First-principles data

According to HISS, the (10-10) Fe5Sn surface (space group P-3m1) (7.1 Å thick film) has a net magnetization of 2.45 μ_B/atom.
According to AM05, the (100) RhAg2F8 surface (space group C2/m) (14.5 Å thick film) has a net magnetization of 0.15 μ_B/atom.
At the PBEsol level, the (110) Heusler UNi2Sn surface (6.8 Å thick film) shows a net magnetization of 0.36 μ_B/atom.
At the r²SCAN level, Zr3VN4 (space group Pm-3m) (remark: not the ground state) shows a net magnetization of 0.33 μ_B/atom.
At the r²SCAN level, the (010) Ba2CoN2 surface (space group C2/m) (5.6 Å thick film) shows a net magnetization of 0.41 μ_B/atom.
According to HSE06, MnRu2Sn (space group Fm-3m) (remark: not the ground state) has a net magnetization of 0.85 μ_B/atom.
At the r²SCAN level, NiPd5Fe2 (space group I4/mmm) shows a net magnetization of 1.15 μ_B/atom.
According to HSE06, the (001) Pt2Ni surface (space group I4/mmm) (11.0 Å thick film) has a net magnetization of 0.58 μ_B/atom.
According to N12, the (100) Nb2Fe surface (space group I4/mmm) (7.8 Å thick film) has a net magnetization of 0.38 μ_B/atom.
According to PBEsol, CrAu4 (space group I4/m) has a net magnetization of 0.73 μ_B/atom.
According to HSE06, the (100) Co2PtSi2 surface (space group P4/mbm) (6.6 Å thick film) has a net magnetization of 0.54 μ_B/atom.
According to HSE06, IrFe4Ru4 (space group I4/mmm) has a net magnetization of 1.32 μ_B/atom.
At the PBEsol level, the (100) U2TlSe6 surface (space group Immm) (7.8 Å thick film) shows a net magnetization of 0.45 μ_B/atom.
At the PBEsol level, the (10-10) surface of Ti5Co7 (space group P-3m1) (12.4 Å film) shows a net magnetization of 0.15 μ_B/atom.
At the r2SCAN+rVV10 level, the (001) NiV2O6 surface (space group C2/c) (5.3 Å thick film) shows a net magnetization of 0.22 μ_B/atom.
At the r²SCAN level, Fe6IrSn (space group C2/m) shows a net magnetization of 2.19 μ_B/atom.
According to HSE06, Fe2CoNi (space group R3m) has a net magnetization of 2.16 μ_B/atom.
At the HSE06+D3(BJ) level, an atomically thin sheet of Hf2VS3Se3 (space group Cm) (2 ML) shows a net magnetization of 0.11 μ_B/atom.
According to PBEsol, the (100) VPd7 surface (space group I4/mmm) (5.8 Å thick film) has a net magnetization of 0.07 μ_B/atom.
According to HLE16, Rb3Mn2Br7 (space group I4/mmm) (remark: not the ground state) has a net magnetization of 0.83 μ_B/atom.
At the PBEsol level, Mn2Ni2PdCu (space group I4/mmm) shows a net magnetization of 1.45 μ_B/atom.
At the HSE06 level, the (001) Mn5Co6Si surface (space group Immm) (5.9 Å thick film) shows a net magnetization of 2.42 μ_B/atom.
According to WC, Co3Al4 (space group R3m) has a net magnetization of 0.43 μ_B/atom.
According to BLYP, a (10-11) slab of Fe3SnGe (≈8-Å-thick layer with the outermost Fe substituted by Ru, indices in the ordered crystal's lattice basis) has a net magnetization of 1.00 μ_B/atom.
At the PBEsol level, the (110) NaCoF3 surface (space group Cmcm) (5.7 Å thick film) shows a net magnetization of 0.60 μ_B/atom.
At the LDA level, the (010) surface of Ag2MnCr2S6 (space group C2/m) (15.4 Å film) shows a net magnetization of 0.82 μ_B/atom.
At the LDA level, YCr2O6 (space group P-31m) shows a net magnetization of 0.33 μ_B/atom.
According to HSEsol, a (001) slab of NiCu3 (film thickness ca. 13 Å, Miller–Bravais indices {10-10} in the hexagonal parent, Fe substitution at the outermost Cu positions) has a net magnetization of 0.63 μ_B/atom.
At the r²SCAN level, the (100) surface of SrLaNiO4 (space group I4mm) (9.5 Å film) shows a net magnetization of 0.16 μ_B/atom.
At the r²SCAN level, the (11-20) Rh2Co5 surface (space group R-3m) (6.4 Å thick film) shows a net magnetization of 1.62 μ_B/atom.
According to r²SCAN, Mn2CoCuZn4 (space group Pmmm) has a net magnetization of 1.01 μ_B/atom.
According to r2SCAN+rVV10, the (110) surface of BaSr2CrF8 (space group P-1) (3.5 Å film) has a net magnetization of 0.33 μ_B/atom.